Calculated properties

a-SiCN:H (39 at.% H, Si₃₆N₂₂C₂₈H₅₄), reaction Si-C + CH3OH → Si-OCH3 + H-C of one molecule with one Si-C bond, product geometry, one site chosen for a low TS energy (before reaction: bond length 1.96 Å, Si under attack bound to 1 N and 3 C, departing C bound to 1 H and 3 Si at 102°, 111° and 121° from the bond) / r2SCAN+rVV10 (remark: the glass is a bond-switching model) / Bader charge on the attacked Si atom: 2.99 e / partial charge (Bader) on the leaving C: -1.45 e / Bader charge on the O atom of the molecule: -1.42 e / QTAIM charge of the transferred H atom: 0.11 e